Calculated properties

formula  space group  system  method  remark  result
ZnLi3  Pm-3m  -  r2SCAN  without LO-TO splitting  highest-frequency Γ mode without LO–TO splitting 409 cm^-1
YCo<sub>2</sub>Ag  P4/mmm  in the ScCo<sub>2</sub>Ag lattice  LDA  -  density of states N(E) averaged over approximately E<sub>F</sub> ± 0.2 eV 1.044 states/eV per atom; average Fermi velocity 2.439 10⁵ m/s; spin polarisation near the Fermi level -73.01 %; largest on-site spin moment 0.804 μB
Cs3FI2  P-3m1  -  DD-r2SCANH  -  calculated band-gap energy 6.3 eV
Mn<sub>3</sub>Sn<sub>2</sub>Al  Cmmm  -  r2SCAN+rVV10  not the ground state  density of states N(E) averaged over approximately E<sub>F</sub> ± 0.2 eV 0.649 states/eV per atom; spin polarisation near the Fermi level -33.78 %; largest on-site spin moment 3.693 μB
ordered Hf<sub>0.5</sub>Ti<sub>1.5</sub>CN  P4/mmm  -  PBEsol  -  c<sub>33</sub> 611.0 GPa; c<sub>44</sub> 189.0 GPa; Poisson's ratio (Hill) 0.203; longitudinal sound speed in the polycrystalline material 8.467 km s⁻¹; polycrystalline shear wave velocity 5.169 km s⁻¹; Debye temperature (elastic) 782.9 K
ordered Sc<sub>0.5</sub>In<sub>0.25</sub>Al<sub>0.25</sub>N  Pm  [010] axis strained uniaxially by -1%  r2SCAN  -  static ε<sub>r</sub> 12
La<sub>2</sub>PtGa  P4/mmm  -  PBEsol  -  c<sub>33</sub> 79.05 GPa; c<sub>44</sub> 20.37 GPa; Drude ħω_p (rms average over x, y and z) 4.101 eV; in-plane Drude plasma frequency 4.066 eV; Drude plasma frequency for light polarized along c 4.170 eV; orientation-averaged ρλ product 15.76 10⁻¹⁶ Ω m²
Sn3Ge5  P-43m  -  MS1  -  density of states N(E) averaged over approximately E<sub>F</sub> ± 0.2 eV 0.066 states/eV per atom
CaAu<sub>2</sub>AlS<sub>4</sub>  I-42m  -  r2SCAN  -  average volume per atom 21 A^3/atom
ordered Ge<sub>0.5</sub>Si<sub>0.5</sub>O<sub>2</sub>  I-4  in the SnSiO<sub>4</sub> lattice  HSE06  -  calculated smallest valence-to-conduction band gap at the same k-point 6.173 eV
CaPb<sub>2</sub>SnTe<sub>4</sub>  P4/mmm  -2.4% (001) biaxial strain  r2SCAN  -  average volume per atom 32 A^3/atom
LaY<sub>2</sub>ZrO  P4/mmm  -  LDA  -  average volume per atom 22 A^3/atom
CoZn2Al6  P-62m  -  SevenNet-0 (machine-learned potential)  doubtful: it relaxed to a cell whose proportions differ from the given one's by over 8%  average volume per atom 16 A^3/atom
L12 Ag<sub>3</sub>In  -  -  LDA  without LO-TO splitting  highest-frequency Γ mode without LO–TO splitting 165 cm^-1
La2AgSi3  P-6m2  -  PET-OMat-S (machine-learned potential)  -  average volume per atom 23 A^3/atom
CoAlO<sub>3</sub>  R-3  -  r2SCAN  -  ρ 5.220 g/cm^3; average nearest-neighbour interatomic distance 1.859 angstrom; lattice parameter a 4.778 angstrom; lattice constant c 12.93 angstrom; average Co-site bond length (6 nearest neighbors) 1.912 angstrom
MgAg<sub>2</sub>GeS<sub>4</sub>  P-42m  -  r2SCAN  -  ρ 4.090 g/cm^3; average nearest-neighbour interatomic distance 2.344 angstrom; lattice parameter a 5.504 angstrom; lattice constant c 5.909 angstrom; average Ge-site bond length (4 nearest neighbors) 2.239 angstrom
MgMoN<sub>2</sub>  P6<sub>3</sub>/mmc  P = 6 GPa  r2SCAN  -  c<sub>33</sub> 593.3 GPa; c<sub>44</sub> 201.8 GPa; Poisson's ratio (Hill) 0.202; longitudinal sound speed in the polycrystalline material 9.451 km s⁻¹; polycrystalline shear wave velocity 5.776 km s⁻¹; Debye temperature (elastic) 898.3 K
Sn3S2Se2Te2  P3m1  -  rev-vdW-DF2  -  average volume per atom 28 A^3/atom
In<sub>3</sub>BP<sub>4</sub>  R3m  -  PBEsol  -  density of states N(E) averaged over approximately E<sub>F</sub> ± 0.2 eV 0.035 states/eV per atom
AlBNP  Pmm2  -3% biaxial strain in the (010) plane  r2SCAN  -  maximum first-shell Al–neighbour separation r<sub>max</sub> 1.908 angstrom; out-of-plane strain ε<sub>⊥</sub> for the (010) orientation 3.053 %
ordered Sc<sub>0.6</sub>In<sub>0.2</sub>Ga<sub>0.2</sub>N  Imm2  -  PBEsol  -  G<sub>Hill</sub> 116.9 GPa; aggregate Young's modulus Y (VRH) 294.7 GPa; Poisson's ratio (Hill) 0.261; longitudinal sound speed in the polycrystalline material 7.878 km s⁻¹; polycrystalline shear wave velocity 4.483 km s⁻¹
Pb<sub>5</sub>SnS<sub>5</sub>Te  P3m1  -1% (11-20) biaxial strain  r2SCAN+rVV10  -  average volume per atom 28 A^3/atom
MgCdZn2Se4  P3m1  -  PET-OMat-S+D3(BJ) (machine-learned potential)  -  frequency of the lowest Γ-point optical mode (negative values denote imaginary frequencies) 32.18 cm^-1; average κ<sub>L</sub> at 300 K 5.140 W m-1 K-1; lattice thermal conductivity perpendicular to the c axis at 300 K 5.818 W m-1 K-1; lattice thermal conductivity parallel to c (300 K) 3.785 W m-1 K-1; average lattice thermal conductivity of the isotopically pure crystal at 300 K 5.308 W m-1 K-1